Calculated properties

GaAs (gallium arsenide), P diffusing interstitially, path: the lowest for long-range travel, charge -1
functional: HSE06
migration barrier: 0.90 eV

the aqueous oxidation of the Si-Si bond of Si(OH)3-SiH3 (a cluster model of silicon) by HO2⁻, 3 further explicit waters, etchant at 1 mol/L, multistep oxidation
functional: LC-ωPBE-D3(BJ)/SMD//B3LYP-D4
remark: this method missed its lab check
ΔG_RC relative to isolated reactants (T = 25 °C): -6.5 kJ mol⁻¹
ΔG of TS1 for Si-O bond formation at 25 °C with respect to the separate reactants: 21.5 kJ mol⁻¹
ΔG of the adduct intermediate with respect to the separate reactants at 25 °C: 9.5 kJ mol⁻¹
ΔG(25 °C) for separated reactants → TS2 (Si–Si and O–O cleavage with Si–O formation and H transfer): 45.6 kJ mol⁻¹
ΔG(separated reactants → product complex) at 25 °C: -548.6 kJ mol⁻¹

gas-phase dissociative ionization e⁻ + B(SiMe3)Cl2 → BCl2⁺ + SiMe3 + 2 e⁻
functional: r2SCAN-D4//ωB97X-D3(BJ)
remark: not checked against measurements
E_th (thermochemical, 0 K): 10.99 eV

hexagonal InN (indium nitride) (P6_3mc), He interstitial at the (0001) I2 stacking fault, charge state 0
functional: PBEsol on r2SCAN geometries
remark: not checked against measurements
segregation energy at the lowest-energy site in the fault (negative = bound): 0.330 eV
segregation energy at the lowest-energy site near the fault (negative = bound): -0.001 eV